Computed values

Task: estimate the HISS result for the (010) surface of NiAu5Cu6 in Cmmm (11.7 Å film).
Answer: WF 4.71 eV

Q: What does GGA-PBEsol give for Al₃MnRh₂ in P4/mmm?
A: The near-Fermi-level density of states (DOS, window half-width ≈ 0.2 eV) is 0.475 states/eV per atom, the spin polarization near the Fermi level is -62.59 %, the Hill shear modulus is 103.5 GPa, the Young's modulus (Voigt–Reuss–Hill average) is 261.9 GPa, the elastic stiffness coefficient c11 is 319.0 GPa and the elastic stiffness coefficient c12 is 138.3 GPa.

Q: What does vdW-DF3-opt1 give for a CCuNb₂S₂(11-20) slab in P3m1 (10.0 Å thick layer)?
A: The near-Fermi-level density of states (DOS, window half-width ≈ 0.2 eV) is 0.383 states/eV per atom.

Q: What does DFT-LDA give for As₂CoCr in Pmn2₁?
A: The near-Fermi-level density of states (DOS, window half-width ≈ 0.4 eV) is 0.837 states/eV per atom, the spin polarization near the Fermi level is -10.25 % and the highest spin moment of any atom is 2.186 μ_B.

Task: estimate the r2SCAN+rVV10 result for a neutral missing nitrogen atom (Va_{N}) (site 2 of 5) in C₂N₅V₂Zr₅ in P1 (28-atom supercell) (remark: doubtful: the cells may differ in a second way, such as a distortion that only some of them made, so their differences needn't come from the stated change).
Answer: near-Fermi-level density of states (DOS, window half-width ≈ 0.4 eV) 0.375 states/eV per atom

Q: What does GGA-PBEsol give for Cs5HF4 in I4/m (remark: doubtful)?
A: The orientationally averaged effective hole mass (harmonic average) is 1.579 m_e.

Q: What does GGA-PBEsol give for a FeMgSc₂(110) slab in P4/mmm (4.4 Å thick layer)?
A: The magnetic moment is 0.14 μB/atom.

Q: What does r2SCAN meta-GGA give for gallium-site germanium (Ge_{Ga}) in ClGa₄La₃ in I4/mcm (substitution level 1/16)?
A: The substitution energy is -0.13 eV.

Task: estimate the HSE06 hybrid DFT result for an ordered GaP₀.₅Sb₀.₅(010) slab in Cm (8.2 Å thick layer).
Answer: γ_surf 0.57 J/m^2

Q: What does HISS give for a neutral missing sulfur atom (Va_{S}) (site 2 of 9) in Hf₄S₉TeV in P3m1 (45-atom supercell)?
A: The net magnetic moment of the simulation cell (spin only) is 3.889 μ_B and the highest spin moment of any atom is 1.882 μ_B.

Task: estimate the r2SCAN meta-GGA result for AlGa₂InSe₆ in C2/c.
Answer: volume per atom 24.0 Å³ per atom

Q: What does r2SCAN meta-GGA give for a neutral missing selenium atom (v_{Se}) in ordered Sn₀.₅Ge₀.₅Se₂ in P-42c (24-atom cell, μ_i = μ_i(pure element))?
A: The ΔE_f is 1.49 eV.

Q: What does HSEsol give for a neutral missing yttrium atom (v_{Y}) in Ga₇PdY₂ in P-4m2 (30-atom supercell)?
A: The near-Fermi-level density of states (DOS, window half-width ≈ 0.4 eV) is 0.250 states/eV per atom.

Task: estimate the WC result for the (001) surface of HoAu2 in I4/mmm (4.5 Å film).
Answer: spin polarization near the Fermi level -96.21 % and highest spin moment of any atom 3.518 μ_B

Task: estimate the r2SCAN meta-GGA result for AgNi₃Ru₂ in Pm.
Answer: near-Fermi-level density of states (DOS, window half-width ≈ 0.4 eV) 0.967 states/eV per atom, spin polarization near the Fermi level -17.18 % and highest spin moment of any atom 1.482 μ_B

Task: estimate the GGA-PBEsol result for palladium-site platinum (Pt_{Pd}) in a sheet of FeO₆Pd₂ (substitution level 1/8).
Answer: near-Fermi-level density of states (DOS, window half-width ≈ 0.4 eV) 0.382 states/eV per atom, spin polarization near the Fermi level -97.74 %, net magnetic moment of the simulation cell (spin only) 8 μ_B and highest spin moment of any atom 1.646 μ_B